DD-r2SCAN + one-dimensional multiphonon theory with HSE06 coupling run on gallium mononitride (GaN), As substituting for N paired with the N self-interstitial, M_tot = 1 μ_B at q = 0, M_tot = 0 μ_B at q = -1 (remark: the pair isn't bound at some charges; such values missed their lab check badly, and real capture can be far faster) finished: direct multiphonon-emission cross section for conduction-band electron capture at 300 K, q = 0 = 7.8e-16 cm²
HISS + one-dimensional multiphonon theory with HSE06 coupling run on alpha-aluminum(III) oxide (R-3c, no. 167), C substituting for O paired with an O-site vacancy, N↑ − N↓ equivalent to 1 μB at q = -1 and 0 μB at q = -2, higher-lying local minimum at q = -1 (remark: such values missed their lab check badly, and real capture can be far faster) finished: direct multiphonon-emission cross section for conduction-band electron capture at 300 K, q = -1 = 3.3e-23 cm²
r2SCAN + one-dimensional multiphonon theory with HSE06 coupling run on 4H-carborundum, Al substituting for C, C k-site, spin moment 1 μB at q = +2, 2 μB at q = +1, not the ground-state structure at q = +1 but a metastable one (remark: the same atoms are lower as another defect; a lower electronic state was found; the spin is unsure; the carrier changes its orbital on the way; from an extrapolated curve; other routes probably dominate; such values missed their lab check badly, and real capture can be far faster) finished: hole capture cross section by direct multiphonon emission at 300 K for the defect in charge state +1 = 1.4e-18 cm²